Calculated properties

gas-phase dissociative electron attachment e⁻ + YPhCl2 → YCl2 + Ph⁻ | B2GP-PLYP-D3(BJ)//ωB97X-D3(BJ) (remark: not checked against measurements) | thermochemical threshold energy at 0 K 2.40 eV
bare Mo(110), surface Mo atom (bonded to 10 Mo, and to Si of the adsorbate; level with the adsorbate-free surface's top heavy atom; one of 2 alike) beside intact adsorbed SiF2, coverage 0.89 per nm² | r2SCAN ΔSCF on r2SCAN+rVV10 geometries (remark: its lab check passed, but had no case like this) | core-level Mo 3d5/2 binding energy (from the Fermi level, calibrated to one measured line) 227.56 eV | core-level Mo 3d5/2 binding-energy shift (relative to the substrate's own line) -0.33 eV | initial-state part of the Mo 3d5/2 shift (relative to the substrate's own line) -0.29 eV | final-state (screening) part of the Mo 3d5/2 shift (relative to the substrate's own line) -0.04 eV
reaction Al(CH3)2Cl* → Al(CH3)Cl* + CH3* on Al/Cu-terminated θ-CuAl2(101) | harmonic transition-state theory on r2SCAN+rVV10//rev-vdW-DF2 (remark: the same calculation in rev-vdW-DF2 missed its lab check on barriers) | log10 of the forward rate constant in s⁻¹ (200 °C) 7.6 | log10 of the forward rate constant in s⁻¹ (300 °C) 8.4 | log10 of the forward rate constant in s⁻¹ (400 °C) 9.0 | log10 of the backward rate constant in s⁻¹ (300 °C, per site at unit coverages) 7.9 | log10 of the reaction probability per collision from the gas (300 °C) 0.0
aqueous Ge(SiH3)(OH)2-SiH3 + OH⁻ reaction (Ge–Si cleavage, SiGe cluster model), 6 further explicit waters, etchant at 1 mol/L, associative path | r2SCAN-D4/SMD//B3LYP-D4 (remark: this method missed its lab check) | Gibbs energy of the reactant complex relative to the separated reactants (25 °C) -6.2 kJ/mol | Gibbs energy of the first transition state relative to the separated reactants (Ge-O forms and 2 H transfers, 25 °C) 20.0 kJ/mol | Gibbs energy of the first intermediate relative to the separated reactants (adduct, 25 °C) 15.3 kJ/mol | Gibbs energy of the second transition state relative to the separated reactants (Ge-Si breaks, 25 °C) 71.8 kJ/mol | Gibbs energy of the second intermediate relative to the separated reactants (with the bond broken and a new group on the center, 25 °C) 60.4 kJ/mol | Gibbs energy of the third transition state relative to the separated reactants (H transfer, 25 °C) 58.1 kJ/mol
bare (1-102)-oriented α-Al2O3 substrate, ordered monolayer of the alcohol C10H5F17O (R-OH → RO* + H*, R = 1H,1H,2H,2H-perfluorodecyl, H* on a surface anion), 2.05 molecules per nm², 1 per cell | r2SCAN+rVV10 on rev-vdW-DF2 geometries (remark: this kind of calculation missed its lab check; such changes were mostly too negative) | change in work function on coating (the step in the vacuum level, with no band bending) -0.84 eV
low quartz (silicon dioxide), pair made of germanium on the silicon site and sulfur on the oxygen site, charge +1, spin 1/2, about C1 symmetry, nucleus: O with 2 Si at 1.58 to 1.63 Å, 3.0 Å from the atom with the most spin | HSE06 | net p spin on the atom (in its PAW sphere) 0.026 electrons
substitutional S at the Ti site 0.2 Å below the Si/Ti-terminated Ti5Si3(0001) surface, S relaxes off the site | rev-vdW-DF2 (remark: this method missed its lab check on pure metals) | substitution energy (S taken from gaseous H2S minus H2, Ti returned to solid Ti) -1.22 eV | segregation energy (from the like site 5.1 Å deep, negative if this site is favored) -1.35 eV
O vacancy with one H inside, in amorphous InMgO (cation ratio In:Mg = 5:1), charge +1, with H bonded to In at 2.05 Å, In at 2.16 Å, and 2.56 Å from the nearest O | r2SCAN (remark: a learned potential made the glass; this method's wavenumbers just missed their lab check) | highest harmonic wavenumber of H 963 cm-1 | Bader charge of H -0.50 e
monoclinic hafnia (space group P21/c), pair made of silicon on the hafnium site and tungsten on the hafnium site, charge 0, spin 1, about C1 symmetry, nucleus: Si with 4 O at 1.65 to 1.72 Å, part of the defect, 3.65 Å from the atom with the most spin | HSE06 | net spin on the atom (in its Voronoi cell) 0.006 electrons | net s spin on the atom (in its PAW sphere) 0.002 electrons | net p spin on the atom (in its PAW sphere) 0.002 electrons
diffusion of the interstitial C in bulk CoSi2 | PBEsol (remark: the same calculation in r2SCAN missed its lab check; the defect's lowest form includes an antisite, and might come apart; some host atoms leave their sites in the lowest form) | migration barrier 1.54 eV
a-As2Se3, reaction As-As + HCl → As-Cl + H-As of one molecule with one As-As bond, at one 2.5 Å bond picked as typical, with the attacked As bonded to 2 Se and 1 As, and the leaving As to 2 Se and 1 As at angles of 89° and 101° to the bond | r2SCAN+rVV10 (remark: a learned potential made the glass) | zero-point correction to the energy of the molecule beside the bond before it reacts (relative to the free gas and the empty glass) 0.03 eV | zero-point correction to the reaction energy (from the free gas and the empty glass) 0.05 eV
the gas-phase protolysis SiBr3F + HF → SiBr2F2 + HBr | CCSD(T)//ωB97X-D3(BJ) (remark: the same calculation in ωB97M-V missed its lab check on activation energies; its basis overbinds saddles with such heavy atoms, so the barrier is probably too low) | activation enthalpy at 298 K (from separated reactants, singlet path) 116.8 kJ/mol
hexagonal lanthana, carbon on the oxygen site, net spin 1 μB at charge -1 and 0 μB at charge -2 | r2SCAN (remark: such values missed their lab check) | relaxation energy (charge -1, from the geometry of charge -2) 0.68 eV | Huang Rhys factor (charge -1, from the geometry of charge -2) 18 | effective phonon energy (charge -1, along the -1/-2 configuration coordinate) 27 meV | relaxation energy (charge -2, from the geometry of charge -1) 0.68 eV | Huang Rhys factor (charge -2, from the geometry of charge -1) 18 | effective phonon energy (charge -2, along the -1/-2 configuration coordinate) 27 meV
1T-hafnium disulphide, boron on the sulfur site | r2SCAN+rVV10 with HSE06 band edges (remark: not converged with the cell's size; an unsure finite-size correction) | transition level above valence band (+5/+3) 0.83 eV | transition level below conduction band (+5/+3) 1.03 eV
the reaction Mo((CH3)3CN)2(N(CH3)2)2* → Mo((CH3)3CN)2(CH3NCH2)(N(CH3)2)* + H* on Si-terminated tetragonal MoSi2(112) precovered with 4.8 Cl per nm², 1.65 nm² cell | harmonic transition-state theory on rev-vdW-DF2 (remark: this method missed its lab check on clean surfaces' barriers; the surface itself rearranges; the layer rearranges into a higher form than its reference, and a lower one may exist; may be too fast, as any rise to the separated fragments isn't counted) | log10 of the forward rate constant in s⁻¹ (200 °C) -4.4 | log10 of the forward rate constant in s⁻¹ (300 °C) -1.8 | log10 of the forward rate constant in s⁻¹ (400 °C) 0.1
ZrSiO4 (space group I41/amd), Al on Si's site next to Al on Si's site, charge -1, spin 1/2, about Cs symmetry, nucleus: O with 1 Al at 1.73 Å and 2 Zr at 2.05 to 2.20 Å, 2.78 Å from the atom with the most spin, mean of 2 alike | HSE06 (remark: this charge is never the stable one) | isotropic ¹⁷O hyperfine coupling a -4.33 MHz | axial ¹⁷O hyperfine coupling b (A∥ = a + 2b) -6.11 MHz | net spin on the atom (in its Voronoi cell) 0.034 electrons | net s spin on the atom (in its PAW sphere) 0.001 electrons | net p spin on the atom (in its PAW sphere) 0.031 electrons